DFT results

crystal	symmetry	theory	result
Cs2ThBr3Cl2I	Fmm2	MACE-MPA-0 (machine-learned potential)	formation energy -2.05 eV per atom
rubidium tin arsenide (RbSnAs)	R3m	LDA	volume 31.5 Å³ per atom